We ran r2SCAN+rVV10 on a top Hf atom (originally bonded to 6 F) carrying 1 CF3COO (the surface has 1 F fewer) on (100) facet of HfF₄ (simulation cell with a 1.52 nm² cross-section parallel to the surface) and found that its atoms-in-molecules (AIM) Bader charge of Hf is 2.90 e, its net Bader charge of all ligands is -0.66 e, its Hf atom outward displacement is -0.03 angstrom, its smallest bond length linking the hafnium atom to the surface is 2.01 angstrom and its number of remaining Hf–surface bonds is 5. When a surface Rh atom (bonded to 9 Rh, and to Cl of the adsorbate; level with the adsorbate-free surface's top heavy atom; one of 4 alike) beside reacted NbCl5 (split into Cl4Nb (on Rh) and Cl (on Rh)) on bare Rh(111) slab (adsorbed at an areal density of 1.01/nm²) is calculated with r2SCAN ΔSCF on r2SCAN+rVV10 geometries (remark: its lab check passed, but had no case like this; other products may be lower), the Rh 3d5/2 core-level binding energy (CLBE, Fermi-level reference, aligned to one measured peak) is 306.91 eV, the EB(Rh 3d5/2) − EB(substrate Rh 3d5/2) is -0.31 eV, the initial-state contribution to the Rh 3d5/2 core-level shift relative to the substrate peak is -0.39 eV and the core-hole screening contribution to the Rh 3d5/2 BE shift relative to the substrate signal is 0.08 eV. We ran r2SCAN+rVV10 on wurtzite-structure GaN containing 25 at.% magnesium and 25 at.% silicon relative to total cations (zero external stress, random alloy modelled by one Ga₂₄Mg₁₂Si₁₂N₄₈ SQS, no domain walls) (remark: not checked against measurements) and found that its stiffness coefficient C11 is 335 GPa, its stiffness coefficient C12 is 128 GPa, its stiffness coefficient C13 is 100 GPa, its stiffness coefficient C33 is 348 GPa and its stiffness coefficient C44 is 96 GPa. We ran rev-vdW-DF2 on the band of the Si-N stretch of NH2 bonded to Si (mixed with the motion of the slab's own bonds; one mode per cell) at the reacting site after the step N-H* + SiMe2(NMe2)2 → N-SiMe(NMe2)2* + CH4 on β-Si3N4(0001) with 6.0 NH2 and 6.0 NH per nm² (1.5 nm² cell) (remark: the product may have lower forms) and found that its average length of the stretching bonds is 1.736 angstrom.